According to rev-vdW-DF2, an adlayer of CO on Rh(111) (1.01 nm² cell) has a mean adsorption energy per adsorbate at 1.0 per nm² (negative values mean binding) of -2.10 eV, a mean adsorption energy per adsorbate at 4.0 per nm² (negative values mean binding) of -2.07 eV, a mean adsorption energy per adsorbate at 6.0 per nm² (negative values mean binding) of -2.04 eV, a mean adsorption energy per adsorbate at 7.9 per nm² (negative values mean binding) of -2.01 eV, a mean adsorption energy per adsorbate at 9.9 per nm² (negative values mean binding) of -1.93 eV and a mean adsorption energy per adsorbate at 11.9 per nm² (negative values mean binding) of -1.88 eV.
At the ωB97X-D3(BJ) level, the gas-phase protolysis TiBr4 + HI → TiBr3I + HBr shows a distance between the newly bonded Ti and I atoms in the first product of 2.49 Å, a Mayer bond order (MBO) of the newly formed Ti–I bond in the first product of 1.33, a Ti Hirshfeld charge (first product) of 0.27 e, an interatomic distance R(H-Br) of the newly created bond in the second product of 1.42 Å and a MBO of the newly formed H–Br bond in product 2 of 0.99.
According to RPBE//r2SCAN+rVV10, the reaction PH3(g) → PH2* + H* (dissociative adsorption; PH2 goes to the Ga rest atom and H to the Ga adatom) at an adatom and the nearest rest atom (bare Ga and bare Ga) on clean GaN(0001)-2×2 with Ga adatoms (1.05 nm² cell) (remark: not checked against measurements) has a reactant adsorption energy (negative if bound) of -0.45 eV and an E(product) − E(separated reactants) of -0.81 eV.
At the GGA-PBEsol level, a (001) superlattice of rutile TiO2 and HfO2 (5 and 1 cation planes in turn, stress-free, space group C2/m, the ideal rutile cell's axes a ≤ b, single domain at 0 K and fixed strain) (remark: the same calculation in r2SCAN+rVV10 missed its lab check; the rutile cell can't hold a distortion that may lower it; a very soft mode makes the permittivity uncertain normal to the layers; undoped rutile TiO2 comes out much too soft) shows an isotropic average of the static dielectric tensor of 451, a cross-plane static dielectric constant κ of 910, a static dielectric constant along a of 220, a static permittivity in the b direction of 220 and a static k value in the c direction of 910.
According to r2SCAN+rVV10, a free-standing (111) film of 2 cation layers cut from polar orthorhombic (Pca21) Hf0.5Zr0.5O2 (polar axis c, Hf and Zr in alternate planes, bare) (remark: not checked against measurements) has an energy of the parent bulk crystal relative to the bulk monoclinic (P21/c) phase of 38.7 meV per cation and a vacuum level of the positively polarized surface relative to the negatively polarized surface of -0.76 eV.
According to HSE, a P_i center in Ge (remark: an unsure finite-size correction; a lower state may be missing; a charge may not be stable; this method missed its lab check on levels) has a ZPL for capture of a valence-band hole (initial charge state 0) of 0.43 eV, a reorganisation energy λ for hole capture by a centre of charge 0 of 0.47 eV, a mean phonon energy ħω for hole capture at q = 0 of 15 meV, a lower-bound estimate of the Huang–Rhys parameter S for hole trapping in charge state 0 of 31.5 and a classical nonradiative hole-trapping barrier (defect charge 0 before capture) of 0.00 eV.
At the RPBE on r2SCAN geometries level, Ta substituting for Au at the unstable stacking fault for 1/6[11-2] slip on (111) in Au (Fm-3m, cubic) (remark: not checked against measurements) shows a segregation energy at the site closest to the fault plane (negative = bound) of 0.114 eV and a minimum segregation energy among sites near the fault, negative if attractive of 0.008 eV.
According to r²SCAN, a Hf_Zr center in tetragonal ZrO2 has a shortest Hf–O bond length, q = +2 of 2.00 Å and an off-center displacement of Hf (charge state +2) of 0.29 Å.
At the r²SCAN level, an N dangling bond (backed by three Ga) with added H near the interface of SiO2 on the polar faces of GaN (SiO2/GaN interface 2, nitrogen-polar (000-1) orientation of the GaN, 1.1 Å into the GaN) (remark: one site in one model; a lower structure may be missing; not checked against measurements) shows a hydrogen binding energy (positive when bound, relative to the free atom) for a charge-conserving reaction at q = 0 of 4.94 eV, an energy gain upon attaching an isolated hydrogen atom with the electron chemical potential at the VBM of GaN of 4.94 eV, a binding energy with respect to free atomic hydrogen for a mid-gap Fermi level in GaN (positive means favourable) of 4.84 eV and a hydrogen binding energy referenced to the isolated atom in the n-type limit (Fermi energy at the CBM of GaN, positive if favorable) of 3.66 eV.
At the PBE0-D3(BJ)/SMD//B3LYP-D4 level, the aqueous cleavage of the Si-Si bond of Si(OH)3-SiH3 (a cluster model of silicon) by water (helped by ethylenediamine) (3 further explicit waters, etchant at 1 mol/L, associative path) (remark: this method missed its lab check) shows a Gibbs free energy of the reactant complex relative to the separated reactants at 25 °C of -11.4 kJ/mol, a Gibbs free energy of the first transition state (Si-O bond formation and 2 H transfers) relative to the separated reactants at 25 °C of 46.2 kJ/mol, a ΔG for forming the first intermediate, an adduct, from the separate reactants at 25 °C of 34.5 kJ/mol, a ΔG‡ of TS2 (Si–Si scission, 25 °C) measured from the separated reactants of 38.5 kJ/mol, a second-intermediate free energy referenced to the free reactants (bond broken, entering group bonded to the centre, 25 °C) of -6.0 kJ/mol and a free energy of the third intermediate, with the bond cleaved and a new group attached to the centre, with respect to the isolated reactants at 25 °C of -2.9 kJ/mol.
According to transition-state theory on optB88-vdW//r2SCAN+rVV10, the reaction [CH3S]* + Hf(NMe2)4 → NMe2* + [CH3S]Hf(NMe2)3 (Hf(NMe2)4 = tetrakis(dimethylamido)hafnium) at a full inhibitor layer of methanethiol (bound by MeSH → CH3S* + ½ H2; 8.1 per nm²) on clean W(110) (at a gas pressure of 10 Pa, in a 1.48 nm² simulation cell) (remark: not checked against measurements; from a constrained structure, not a true saddle; the final products' energy is unknown; with estimated vibrations) has a common logarithm of the net per-site reaction rate in s⁻¹ at 150 °C, competition from other reactions ignored of -57.2, a common logarithm of the net per-site reaction rate in s⁻¹ at 250 °C, competition from other reactions ignored of -47.6 and a common logarithm of the net per-site reaction rate in s⁻¹ at 350 °C, competition from other reactions ignored of -41.0.
According to r2SCAN + SOC + Boltzmann transport with a constant relaxation time, ScAu (Pm-3m, cubic) (r2SCAN-relaxed structure) (remark: the same calculation in r2SCAN missed its lab check on Hall coefficients for a constant mean free path; the lattice has imaginary phonons at 295 K in one or more functionals) has a low-field ordinary Hall constant at 295 K (positive if hole-like) of 0.510 ×10⁻¹⁰ m³/C.